Simulation summary

BaPrNi2O6 [R-3]
functional: r²SCAN
remark: 4f moments left out; the magnetic order is undecided
total magnetic moment per atom: 0.10 μ_B/atom